Task: estimate the transition-state theory on PBEsol with r2SCAN+rVV10's prefactor result for Au adatom at a close-packed W(110) step (remark: the same calculation in r2SCAN+rVV10 missed its lab check on barriers).
Answer: on-terrace surface-diffusion hopping rate per path at 25 °C 4.4e+07 s⁻¹, on-terrace surface-diffusion hopping rate per path at 100 °C 3.3e+08 s⁻¹, on-terrace surface-diffusion hopping rate per path at 250 °C 3.3e+09 s⁻¹ and on-terrace surface-diffusion hopping rate per path at 400 °C 1.2e+10 s⁻¹

Q: What does r2SCAN give for the Ga–N complex (Ga<sub>Zr</sub>–N<sub>O</sub>) in monoclinic zirconia (energetically preferred configuration in each charge state) (remark: not checked against measurements)?
A: The E(4+/3+) - E<sub>VBM</sub> is 0.16 eV, the pressure coefficient of the (+4/+3) transition level relative to the valence band maximum is -7 meV/GPa and the shift per unit pressure of the (+4/+3) trap depth measured from the conduction band edge, E<sub>C</sub> − E<sub>T</sub> is 8 meV/GPa.

Q: What does HSE06 on r2SCAN geometries give for a Zn atom (bonded to 4 O; 3.86 Å from the defect) at an O vacancy (charge +2; the missing O was bonded to 1 In and 3 Zn; nearest metals Zn at 2.5 Å, In at 2.8 Å, Zn at 2.9 Å, Zn at 3.0 Å and Zn at 3.1 Å) in amorphous In-Zn-O with In:Zn = 1:2 (remark: such values missed their lab check; a learned potential made the glass)?
A: The ⁶⁷Zn NQCC (C_Q) is 21.5 MHz.

Task: estimate the DD-PBE0 on HSE06 geometries result for the C–Cd complex (C<sub>P</sub>–Cd<sub>In</sub>) in zinc-blende indium phosphide [F-43m, #216] (charge -1, spin 1/2, about C3v symmetry, nucleus: In with 1 C at 2.23 Å and 3 P at 2.59 to 2.61 Å, 2.23 Å from the atom with the most spin, mean of 3 alike) (remark: the isotropic part lacks core polarization).
Answer: ¹¹⁵In isotropic hyperfine constant -153 MHz and b(¹¹⁵In) (A∥ = a + 2b) -3.03 MHz

Task: estimate the r2SCAN result for C_Si close to the SiO<sub>2</sub>–Si<sub>3</sub>N<sub>4</sub> interface (layer: amorphous SiO<sub>2</sub>, distance from interface 2: 1.8 Å, bonded atoms: 1 N + 3 O) (remark: one site in one model; includes a wider rearrangement of the stack; its depth differs with its charge; the same calculation in HSE06 missed its lab check).
Answer: Fermi level above the amorphous Si<sub>3</sub>N<sub>4</sub> VBM at which charge states 0 and -2 have equal formation energy 3.54 eV

Q: What does r2SCAN ΔSCF on r2SCAN+rVV10 geometries give for a C atom (bonded to H, N and C; one of 2 alike) of intact adsorbed pyridine on Si(111) slab with every first-layer Si singly terminated by F (coverage 0.87 × 10¹⁴ cm⁻²) (remark: not checked against measurements; an idealized termination)?
A: The initial-state part of the C 1s shift (relative to C bonded to H, N and C in gaseous pyridine) is 3.03 eV.

Q: What does HSE06 give for the oxygen vacancy with an added fluorine atom near the interface of Al<sub>2</sub>O<sub>3</sub> deposited on GaN(0001) (4.8 Å from the Ga-face GaN (0001) interface (interface 1) into the amorphous Al<sub>2</sub>O<sub>3</sub>) (remark: one site in one model)?
A: The net spin magnetic moment in charge state +1 is 0.00 Bohr magnetons, the length of the shortest bond formed by the F atom, with Al, charge state +1 is 1.766 Å and the net atomic charge on the F atom from IAO population analysis, charge state +1 is -0.48 e.

Task: estimate the r2SCAN result for a self-supporting film (orientation (110), thickness 0.47 nm) of orthorhombic HfSi<sub>2</sub> (hafnium disilicide) [Cmcm, #63] (8 atomic planes thick, silicon outermost on each side, initially 0.38 Å from the silicon plane beneath).
Answer: relaxed interlayer spacing d_1,2 (layers numbered from the top) 0.375 Å, relaxed interlayer spacing d_2,3 (layers numbered from the top) 0.913 Å and relaxed interlayer spacing d_3,4 (layers numbered from the top) 0.205 Å

Q: What does r2SCAN ΔSCF on r2SCAN+rVV10 geometries give for a surface Hf atom (bonded to 6 O, and to Cl of the adsorbate; 1.1 Å below the adsorbate-free surface's top heavy atom) beside intact adsorbed AlCl3 on OH-terminated m-HfO<sub>2</sub>(001) (7.6 bridging OH nm⁻²) (coverage 0.95 × 10¹⁴ cm⁻²) (remark: its lab check passed, but had no case like this; its calibration, in a metal, may not carry over; at best metastable, as a reacted form is lower; less sure for a transition metal in a compound)?
A: The Hf 4f7/2 BE (vs. E<sub>vac</sub> of the adsorbate-free surface, one-point calibration to experiment) is 21.82 eV.

Task: estimate the r2SCAN result for Cd diffusion via vacancies in tetragonal Ti<sub>2</sub>CN [I4<sub>1</sub>/amd, #141] (ordered compound, not a random alloy, X_Ti–V_Ti pair (X = migrating atom)).
Answer: QTAIM (Bader) net atomic charge of Cd at the saddle point 0.97 e, Cd magnetic moment at the saddle point 0 Bohr magnetons, defect relaxation volume in the saddle-point configuration 11.9 Å^3, nearest cadmium-carbon distance at the transition state 2.22 Å and nearest cadmium-nitrogen distance at the transition state 2.23 Å

Task: estimate the PBEsol + Landauer transport result for Co substituting for Al at the Σ11 (113)[1-10] symmetric tilt grain boundary in L12 Al3Sc (1.81 solute atoms per nm²) (remark: the same calculation in r2SCAN missed its lab check on pure metals' clean boundaries; the solute hardly binds there; the solute's site lies off the boundary plane; what a magnetic solute adds depends strongly on the functional; the functionals differ on the solute's moment; may not be converged).
Answer: AR_↑ 3.72 fΩ m² and AR_↓ 3.75 fΩ m²

Q: What does optB88-vdW on rev-vdW-DF2 geometries give for an ordered monolayer of the thiol C8H18S (R-SH → RS* + ½ H2, R = octyl) on clean ruthenium (10-10) surface (grafting density 3.49 molecules/nm², 2 per simulation cell) (remark: not checked against measurements; noisy by about 0.05 eV)?
A: The bare-substrate work function is 5.04 eV.

Task: estimate the r2SCAN+rVV10//rev-vdW-DF2 result for the reaction RuCl2(CO)2* → RuCl2(CO)* + CO* on Al/Ru-terminated RuAl(110) (remark: this method puts whole depositions too far uphill; the slab's lower magnetic state isn't used).
Answer: reaction energy for separately adsorbed reactants and products 0.15 eV

Task: estimate the r2SCAN result for a Ga atom (bonded to 4 O; 2.84 Å from the defect) at an O vacancy (charge +2; the missing O was bonded to 3 Ga; nearest metals Ga at 2.1 Å, Ga at 2.5 Å, Ga at 2.8 Å, Ga at 3.1 Å and Ga at 3.2 Å) in amorphous In-Ga oxide (In:Ga = 1:5) (remark: such values missed their lab check; a learned potential made the glass; the sign means little, as η is near 1).
Answer: C_Q (e²qQ/h) of ⁷¹Ga 13.8 MHz and EFG tensor asymmetry 0.99

Task: estimate the LAK on r2SCAN geometries result for a Ga atom (bonded to 4 O; 3.58 Å from the defect) at an O vacancy holding two H (charge 0; as two H on metals; the missing O was bonded to 1 Ga and 3 Zn; nearest metals Zn at 1.9 Å, Zn at 2.0 Å, Zn at 2.5 Å, Ga at 3.2 Å and Zn at 3.3 Å) in amorphous In-Ga-Zn-O (In:Ga:Zn = 2:1:3) (remark: such values missed their lab check; a learned potential made the glass).
Answer: C_Q (e²qQ/h) of ⁷¹Ga 14.3 MHz

Q: What does transition-state theory on HSE06-D3(BJ)//r2SCAN+rVV10 with a ωB97M-V cluster correction give for the reaction O-TaCl2(OH)2* + H2O → O-TaCl(OH)3* + HCl (co-reactant's ligand exchange; following O-H* + TaCl5 → O-TaCl4* + HCl and then O-TaCl4* + H2O → O-TaCl3(OH)* + HCl and then O-TaCl3(OH)* + H2O → O-TaCl2(OH)2* + HCl; the grafted Ta is bonded to one O and one OH of the surface) on α-cristobalite SiO2(101) with 4.9 single silanols per nm² (1.63 nm² cell) (remark: r2SCAN+rVV10 missed its lab check on barriers; the products lie above the transition state; the saddle may be that of another motion)?
A: The lg(r/s⁻¹) per vacant site for reaction from the gas phase at 100 °C and 1 Torr is 1.0, the lg(r/s⁻¹) per vacant site for reaction from the gas phase at 200 °C and 1 Torr is 1.2, the lg(r/s⁻¹) per vacant site for reaction from the gas phase at 300 °C and 1 Torr is 1.4, the lg(r/s⁻¹) per vacant site for reaction from the gas phase at 400 °C and 1 Torr is 1.5, the log10(k/s⁻¹) from the adsorbed state at 100 °C is 2.1 and the log10(k/s⁻¹) from the adsorbed state at 200 °C is 4.4.

Task: estimate the r2SCAN result for an O vacancy with added N near the interface of orthorhombic Hf0.5Zr0.5O2(100) on amorphous Al2O3 (0.0 Å into the amorphous Al2O3 from interface 1) (remark: one site in one model; a lower structure may be missing; includes a wider rearrangement of the stack; its depth differs with its charge; not checked against measurements).
Answer: binding energy (positive if bound) relative to a free N atom (Fermi level at the VBM of orthorhombic Hf0.5Zr0.5O2) 3.50 eV

Task: estimate the binary-encounter-Bethe (BEB) theory on G0W0 levels//ωB97X-D3(BJ) result for gaseous Zn(OH)(acac) (name: (acetylacetonato)(hydroxo)zinc) (remark: not checked against measurements).
Answer: total electron-impact ionization cross section at 10 eV 0.0982 Å², total electron-impact ionization cross section at 12 eV 0.678 Å², total electron-impact ionization cross section at 15 eV 2.12 Å², total electron-impact ionization cross section at 20 eV 5.73 Å², total electron-impact ionization cross section at 30 eV 11.5 Å² and total electron-impact ionization cross section at 50 eV 17.1 Å²

Q: What does r2SCAN on HSE06 geometries give for a substitutional In impurity (In<sub>C</sub>) in cubic C (carbon) [Fd-3m, #227] (charge +1, spin 1, about C3v symmetry, nucleus: C with 4 C at 1.52 to 1.54 Å, 3.67 Å from the atom with the most spin, mean of 6 alike)?
A: The local spin population from Voronoi analysis is 0.013 electrons.

Task: estimate the HSE06 result for Ir at an interstitial site (Ir<sub>i</sub>) in sapphire (alumina) (charge +2, spin 1/2, about Ci symmetry, nucleus: Ir with 6 O at 2.03 to 2.22 Å and 2 Al at 2.29 Å, part of the defect and with the most spin) (remark: transition-metal guests' couplings missed their lab check; much of the isotropic part may be the PAW potential's error; the PAW potential made test molecules' isotropic parts too large; the orbital term is left out, and may be large; the isotropic part lacks core polarization; in a test radical the isotropic part was over 25% off the all-electron value).
Answer: ¹⁹³Ir isotropic hyperfine parameter a 31.9 MHz

Task: estimate the HISS + transition-state theory with r2SCAN prefactors result for interstitial H in amorphous In2O3 (in cells of 150 atoms) (150-atom sample no. 6) (remark: a learned potential made the glass; the activation energy is too high, to judge by measurements on In-Ga-Zn oxides).
Answer: E<sub>a</sub> from an Arrhenius fit of the defect diffusivity over 100–400 °C, charge state +1 1.53 eV and log10 of the frequency factor D<sub>0</sub> for diffusion in cm²/s, charge +1, 100–400 °C -0.8

Q: What does r2SCAN give for an O atom (bonded to 1 Ga and 3 Zn; 3.04 Å from the defect) at an O vacancy holding two H (charge +2; as one H on metal and a hydroxyl; the missing O was bonded to 4 Zn; nearest metals Zn at 1.8 Å, Zn at 2.1 Å, Zn at 2.7 Å, Zn at 2.9 Å and Ga at 3.5 Å) in amorphous In-Ga-Zn-O (In:Ga:Zn = 1:3:6) (remark: such values missed their lab check; a learned potential made the glass)?
A: The ¹⁷O quadrupolar coupling constant C_Q is 4.02 MHz and the EFG tensor asymmetry is 0.33.

Task: estimate the HSE06 result for the C–N complex (C<sub>Si</sub>–N<sub>C</sub>) in 3C-silicon carbide [F-43m, #216] (3C polytype, charge 0, spin 1/2, about C3v symmetry, nucleus: Si with 4 C at 1.87 to 1.94 Å, 3.05 Å from the atom with the most spin, mean of 6 alike) (remark: the isotropic part lacks core polarization).
Answer: ²⁹Si Fermi contact term -12.6 MHz and ²⁹Si anisotropic HFCC A<sub>aniso</sub> (A∥ = A<sub>iso</sub> + 2A_aniso) -2.03 MHz

Task: estimate the DD-PBE0 on HSE06 geometries result for the Li–S complex (Li<sub>Al</sub>–S<sub>N</sub>) in wurtzite aluminum nitride (charge 0, spin 1/2, about Cs symmetry, nucleus: Li with 3 N at 1.88 to 2.21 Å and 1 S at 2.17 Å, part of the defect, 2.21 Å from the atom with the most spin).
Answer: ⁷Li Fermi contact coupling A<sub>iso</sub> -2.91 MHz, anisotropic ⁷Li hyperfine constant b (A∥ = a + 2b) 3.34 MHz, ⁷Li quadrupolar coupling constant C<sub>Q</sub> 0.44 MHz and local spin population from Voronoi analysis 0.030 electrons